{"compound": "amorphous SiO2 with an amorphous Al2O3 overlayer", "system": "O atom (bonded to 2 Si at 1.61 to 1.63 Å with an angle of 151°; 3.6 Å from the defect's centre; 5.4 Å into the amorphous SiO2 from the interface) at interstitial H (charge +1; 3.3 Å into the amorphous SiO2 from the interface) in a stack", "method": "r²SCAN ΔSCF on HSE06 geometries", "remark": "atoms' shifts narrowly missed their lab check; one small model of the interface", "O 1s binding energy shift with respect to the same atom without the defect [eV]": 0.78}